Simulation summary

According to r²SCAN+rVV10, tellurium dioxide (TeO$_2$) in Pnma has a net magnetic moment μ of 0.00 Bohr magnetons per atom.
According to DFT (r2SCAN), LiAlSiS4 in P222 has a net magnetic moment μ of 0.00 Bohr magnetons per atom.
According to DFT (r2SCAN), CuSmLi$_2$As$_2$ in P6$_3$mc (remark: 4f moments left out) has a net magnetic moment μ of 0.00 Bohr magnetons per atom.
According to DFT (r2SCAN), Ti$_3$Li$_5$Ge$_2$B$_5$O$_{20}$ in P1 has a net magnetic moment μ of 0.00 Bohr magnetons per atom.
At the DFT (r2SCAN) level, Sn$_3$BaLi in R-3m shows a net magnetic moment μ of 0.00 Bohr magnetons per atom.
According to r²SCAN+rVV10, LaLiCs$_2$I$_6$ in C2/m has a net magnetic moment μ of 0.00 Bohr magnetons per atom.
According to r²SCAN+rVV10, BaCu2P4 in Fddd has a net magnetic moment μ of 0.00 Bohr magnetons per atom.
At the r²SCAN+rVV10 level, Hg6GeSe in P3m1 shows a net magnetic moment μ of 0.00 Bohr magnetons per atom.
At the DFT (r2SCAN) level, Ru$_3$Lu$_3$GeAs$_2$ in P3m1 shows a net magnetic moment μ of 0.00 Bohr magnetons per atom.
According to DFT (r2SCAN), NaAlTeO$_3$F$_2$ in P2$_1$/c has a net magnetic moment μ of 0.00 Bohr magnetons per atom.
According to optB86b-vdW, ZrPbCl$_2$ in P-6m2 has a net magnetic moment μ of 0.00 Bohr magnetons per atom.
According to DFT (r2SCAN), ordered Cs$_{0.5}$Li$_{0.5}$H in P4/mmm has a net magnetic moment μ of 0.00 Bohr magnetons per atom.
According to r²SCAN+rVV10, Ba$_2$Sb$_2$P$_5$Br in P2$_1$/m has a net magnetic moment μ of 0.00 Bohr magnetons per atom.
At the DFT (PBE) level, GaFeRh$_2$ in Fm-3m shows a net magnetic moment μ of 1.06 Bohr magnetons per atom.
At the DFT (r2SCAN) level, AgCu$_3$Ba$_2$ in Pmm2 shows a net magnetic moment μ of 0.00 Bohr magnetons per atom.
According to DFT (r2SCAN), SrIrP in P213 has a net magnetic moment μ of 0.00 Bohr magnetons per atom.